{"compound": "Si dangling-bond site (backing atoms Si, Si, O) with incorporated chlorine in the vicinity of the interface of Al2O3 with (001)-oriented Si", "system": "0.6 Å below the upper Al2O3/Si(001) interface (interface 1), in the Si", "method": "HSE06", "remark": "one site in one model; the site was built around H, so may be tight; a lower structure may be missing; not checked against measurements", "passivation energy relative to Cl2 molecules (negative if exothermic) with the Fermi level at Si midgap [eV]": -2.15, "reaction energy ΔE of defect + HCl → passivated defect + 1/2 H2 (Fermi level at Si midgap, negative when exothermic) [eV]": -1.17}
{"compound": "Cl added to a regular As-As bond near the interface of Al2O3 on the As-terminated (001) face of In0.5Ga0.5As", "system": "in the In0.5Ga0.5As, 1.2 Å away from interface 1 with Al2O3, top (001) face, arsenic termination", "method": "r2SCAN", "remark": "one site in one model; the passivant doesn't stay bonded at the defect; includes a wider rearrangement of the stack; not checked against measurements", "ΔE(passivation) with Cl2 molecules as the source or sink of atoms, for εF at midgap in In0.5Ga0.5As (negative values exothermic) [eV]": -1.97, "passivation ΔE (exothermic negative) for reaction with HCl giving off 1/2 H2, Fermi level at gap center of In0.5Ga0.5As [eV]": -1.00}